According to DFT (PBEsol), GaFe3P (space group Pm-3m) has a density of 6.461 g/cm³, a mean distance to the nearest neighbour of 2.220 Å, a lattice constant a of 4.100 Å and a mean distance from the P site to its 6 nearest neighbours of 2.050 Å.
At the DFT (PBEsol) level, β-SnTe shows a density of 6.578 g/cm³, a mean distance to the nearest neighbour of 3.144 Å, a lattice constant a of 6.289 Å and a mean distance from the Sn site to its 6 nearest neighbours of 3.144 Å. In experiments on it, the density is 6.45 g/cm³ (cubic) and a = 6.303 Å (rock salt, 300 K).
At the rev-vdW-DF2 level, tetradymite-type Bi2SeTe2 (space group R-3m) shows a density of 7.626 g/cm³, a mean distance to the nearest neighbour of 3.076 Å, a lattice constant a of 4.329 Å, a lattice constant c of 30.27 Å and a mean distance from the Bi site to its 6 nearest neighbours of 3.088 Å. Experiment gives it a density of 8.08 g/cm³ (kawazulite, calculated from X-ray cell) and a = 4.28, c = 29.86 Å.
At the rev-vdW-DF2 level, SrBrI (space group P3m1) shows a density of 4.007 g/cm³, a mean distance to the nearest neighbour of 3.137 Å, a lattice constant a of 4.646 Å, a lattice constant c of 6.526 Å and a mean distance from the Sr site to its 6 nearest neighbours of 3.173 Å.
According to DFT (PBE), CdCu5O6 (space group P3m1) has a density of 5.847 g/cm³, a mean distance to the nearest neighbour of 1.974 Å, a lattice constant a of 3.238 Å, a lattice constant c of 16.45 Å and a mean distance from the Cd site to its 4 nearest neighbours of 2.193 Å.
At the DFT (PBEsol) level, Al2Ta3C3Si2 (space group R3m) shows a density of 8.970 g/cm³, a mean distance to the nearest neighbour of 2.234 Å, a lattice constant a of 3.077 Å, a lattice constant c of 46.66 Å and a mean distance from the Al site to its 3 nearest neighbours of 2.051 Å.
According to DFT (PBEsol), Mn3ZnC (space group Pm-3m) has a density of 7.380 g/cm³, a mean distance to the nearest neighbour of 2.053 Å, a lattice constant a of 3.791 Å and a mean distance from the Mn site to its 2 nearest neighbours of 1.896 Å. As measured, it has a = 3.92 Å (perovskite).
At the DFT (PBEsol) level, PSe2F (space group Amm2) shows a density of 3.144 g/cm³, a mean distance to the nearest neighbour of 1.979 Å, a lattice constant a of 3.780 Å, a lattice constant b of 10.31 Å, a lattice constant c of 11.27 Å and a mean distance from the P site to its first shell of neighbours of 2.374 Å.
According to DFT-LDA, In2AuAgPt4 (space group P4/mmm) has a density of 17.11 g/cm³, a mean distance to the nearest neighbour of 2.802 Å, a lattice constant a of 4.062 Å, a lattice constant c of 7.735 Å and a mean distance from the Au site to its 12 nearest neighbours of 2.830 Å.
At the DFT (PBE) level, LiScMn2O4 (space group P4/mmm) (remark: not the ground state) shows a density of 4.419 g/cm³, a mean distance to the nearest neighbour of 2.019 Å, a lattice constant a of 3.771 Å, a lattice constant c of 5.965 Å and a mean distance from the Mn site to its 4 nearest neighbours of 1.890 Å.
At the DFT (PBEsol) level, NaAsF4 (space group Cmmm) shows a density of 3.351 g/cm³, a mean distance to the nearest neighbour of 2.073 Å, a lattice constant a of 6.990 Å, a lattice constant b of 7.374 Å, a lattice constant c of 3.344 Å and a mean distance from the Na site to its 6 nearest neighbours of 2.295 Å.
According to DFT (PBEsol), Fe2PtCo (space group Pmmm) has a density of 12.38 g/cm³, a mean distance to the nearest neighbour of 2.507 Å, a lattice constant a of 2.632 Å, a lattice constant b of 3.553 Å, a lattice constant c of 5.244 Å and a mean distance from the Co site to its 12 nearest neighbours of 2.559 Å.
According to rev-vdW-DF2, SbBN2 (space group P-62m) has a density of 5.452 g/cm³, a mean distance to the nearest neighbour of 1.678 Å, a lattice constant a of 5.437 Å and a mean distance from the Sb site to its 3 nearest neighbours of 2.167 Å.
According to DFT (PBE), ZrNbPb2O6 (space group Fm-3m) (+0.5% strain applied along the [110] axis) has a density of 8.141 g/cm³, a mean distance to the nearest neighbour of 2.211 Å, a shortest distance from Nb to its first shell of neighbours of 2.023 Å, a longest distance from Nb to its first shell of neighbours of 2.026 Å and a mean transverse strain of -0.205 %.
At the PBE+D3(BJ) level, TaSbMo2O11 (space group R3m) shows a density of 4.794 g/cm³, a mean distance to the nearest neighbour of 1.802 Å, a lattice constant a of 5.654 Å, a lattice constant c of 25.17 Å and a mean distance from the Sb site to its 6 nearest neighbours of 1.969 Å.
According to DFT (PBEsol), Zn2Pb2STe3 (space group Pm) has a density of 6.852 g/cm³, a mean distance to the nearest neighbour of 2.637 Å, a lattice constant a of 7.295 Å, a lattice constant b of 4.222 Å, a lattice constant c of 7.554 Å and a β of the conventional cell of 90.45 °.
According to r2SCAN meta-GGA, AlSb (space group R-3m) (pressurized to 2 GPa) has a density of 5.647 g/cm³ and a change in volume of -3.172 %. Measurements on AlSb (cubic, F-43m) at ambient pressure find a density of 4.26 g/cm³ (298 K).
At the DFT (PBE) level, RhCuP (space group P-62m) shows a density of 8.444 g/cm³, a mean distance to the nearest neighbour of 2.340 Å, a lattice constant a of 6.173 Å, a lattice constant c of 3.529 Å and a mean distance from the Rh site to its 11 nearest neighbours of 2.672 Å.
At the DFT (PBE) level, CoCrAs (space group P-62m) (remark: not the ground state) shows a density of 7.935 g/cm³, a mean distance to the nearest neighbour of 2.399 Å, a lattice constant a of 6.065 Å, a lattice constant c of 3.662 Å and a mean distance from the Co site to its 4 nearest neighbours of 2.347 Å.
At the DFT (PBEsol) level, Pd2IrPtGe4 (space group Pm) shows a density of 11.74 g/cm³, a mean distance to the nearest neighbour of 2.465 Å, a lattice constant a of 5.656 Å, a lattice constant b of 3.620 Å, a lattice constant c of 6.153 Å and a β of the conventional cell of 90.15 °.
According to r2SCAN meta-GGA, Zr2Ta3C5 (space group I4/mmm) has a density of 11.00 g/cm³, a mean distance to the nearest neighbour of 2.230 Å, a lattice constant a of 3.227 Å, a lattice constant c of 22.77 Å and a mean distance from the Zr site to its 6 nearest neighbours of 2.307 Å.
At the DFT (PBEsol) level, Al2LaN3 (space group P-3m1) shows a density of 5.868 g/cm³, a mean distance to the nearest neighbour of 2.168 Å, a lattice constant a of 3.125 Å, a lattice constant c of 7.860 Å and a mean distance from the Al site to its 6 nearest neighbours of 2.120 Å.
According to DFT (PBEsol), CuPt-ordered InGaSb2 (space group R3m) has a density of 5.660 g/cm³, a mean distance to the nearest neighbour of 2.690 Å, a lattice constant a of 4.458 Å, a lattice constant c of 21.89 Å and a mean distance from the In site to its 4 nearest neighbours of 2.780 Å.
At the r2SCAN meta-GGA level, L12 AlCu3 shows a density of 7.470 g/cm³, a mean distance to the nearest neighbour of 2.576 Å, a lattice constant a of 3.644 Å and a shortest distance from Cu to another atom of 2.576 Å.
At the DFT-LDA level, ZnScInO4 (space group R3m) shows a density of 5.607 g/cm³, a mean distance to the nearest neighbour of 2.009 Å, a lattice constant a of 3.371 Å, a lattice constant c of 26.11 Å and a mean distance from the Sc site to its 5 nearest neighbours of 2.005 Å.
According to DFT (PBEsol), AlBiLaScO6 (space group R3) has a density of 7.154 g/cm³, a mean distance to the nearest neighbour of 2.027 Å, a lattice constant a of 5.576 Å, a lattice constant c of 13.34 Å and a mean distance from the Al site to its 6 nearest neighbours of 1.916 Å.
According to DFT (PBEsol), Ge2Sb2Te5 (space group P-1) (P-1 configuration, 50% heteroatomic pairs) has a density of 6.344 g/cm³, a mean distance to the nearest neighbour of 2.873 Å, a lattice constant a of 7.336 Å, a lattice constant b of 7.340 Å and a lattice constant c of 11.20 Å. As measured, Ge2Sb2Te5 (phase not stated) has a density of 6.15 g/cm³ (approximate).
According to PBE+D3(BJ), HfWS4 (space group P-3m1) has a density of 7.038 g/cm³, a mean distance to the nearest neighbour of 2.478 Å, a lattice constant a of 3.323 Å, a lattice constant c of 24.20 Å and a mean distance from the Hf site to its 6 nearest neighbours of 2.511 Å.
According to DFT (PBEsol), Zr2TiMoSi8 (space group P2) has a density of 5.137 g/cm³, a mean distance to the nearest neighbour of 2.541 Å, a lattice constant a of 4.853 Å, a lattice constant b of 8.695 Å, a lattice constant c of 4.854 Å and a β of the conventional cell of 119.6 °.
At the PBE+D3(BJ) level, Al2SeTe2 (space group R-3m) shows a density of 5.233 g/cm³, a mean distance to the nearest neighbour of 2.691 Å, a lattice constant a of 3.850 Å, a lattice constant c of 28.78 Å and a mean distance from the Al site to its 6 nearest neighbours of 2.730 Å.
At the PBE+D3(BJ) level, ReSSe (space group P-6m2) shows a density of 9.212 g/cm³, a mean distance to the nearest neighbour of 2.468 Å, a lattice constant a of 3.163 Å, a lattice constant c of 12.37 Å and a mean distance from the Re site to its 6 nearest neighbours of 2.468 Å.
At the DFT (PBE) level, V6GeSi (space group Pm-3) (-2.4% strain applied along the [001] axis) shows a density of 6.431 g/cm³, a mean distance to the nearest neighbour of 2.377 Å, a shortest distance from Si to its first shell of neighbours of 2.595 Å, a longest distance from Si to its first shell of neighbours of 2.642 Å and a mean transverse strain of 0.786 %.